DFT results

Formula & Space group & System & Method & Remark & Result \\
\hline
BaSrPb$_2$O$_6$ & P4/mmm, tetragonal & - & MACE-MPA-0 (machine-learned potential) & - & second-order elastic constant C$_{44}$ 38.47 GPa; VRH Poisson's ratio 0.287; speed of sound (longitudinal, polycrystalline) 4.810 km/s; v$_t$ (polycrystal) 2.628 km/s; Debye temperature from elastic constants 345.6 K \\
Li$_6$NiB$_4$O$_{10}$ & P$\bar{1}$, triclinic & - & PBE+U & - & net spin moment 0.10 μ_B/atom \\
NaSbSTe & Pmm2, orthorhombic & - & PET-OMAD-S (machine-learned potential) & without LO-TO splitting & highest-frequency Γ mode without LO–TO splitting 301 cm⁻¹ \\
Ga$_7$P$_4$Sb$_3$ & Cm, monoclinic & Cm order with 57% unlike pairs & GGA-PBE & - & D$_{calc}$ 4.753 g/cm³; mean nearest-neighbor separation 2.447 Å; unit cell dimension a 13.57 Å; unit-cell edge length b 4.106 Å; c-axis lattice parameter 12.32 Å; β (conventional cell) 95.70 ° \\